DFT results

r2SCAN+rVV10 predicts that ZrNF (R3̄m) has a net moment of 0.00 μB per atom.